Computed values

MgSc3In2 [P-3m1], (10-10) surface, 12.9 Å film by DFT (r2SCAN) => ⟨d_NN⟩ 3.001 angstrom, film thickness measured between the outermost atomic centers 11.69 angstrom, shortest nearest-neighbor distance 2.949 angstrom
In3Se2S [No. 156], neutral In vacancy (site 1 of 6), 36-atom host supercell by PBEsol+D3(BJ) (remark: doubtful: the moment doesn't fit the electron count, so bands are partly filled on this k-mesh) => net spin magnetization integrated over the cell 0.556 μ_B, maximum local spin moment 0.088 μ_B